DFT results

| Compound | Case | Theory | Remark | E<sub>TS</sub> − E<sub>gas</sub> for permeation (TS: highest point of the easiest path through the glass, gas: free-gas reference state) [eV] | Diffusion barrier (highest point on the lowest-barrier path through the glass, relative to the lowest-energy site) [eV] | ZPE-corrected minus uncorrected permeation barrier [eV] |
|---|---|---|---|---|---|---|
| glassy SiO<sub>2</sub> | one Ar atom, diffusion bottleneck of a single cell, in an Si9O9 ring, centered 2.18 Å from the closest atom of the guest-free glass, closest contact d(Ar–O) = 2.61 Å | r2SCAN+rVV10 | not checked against measurements; a learned potential made the glass | 1.16 | 1.44 | 0.02 |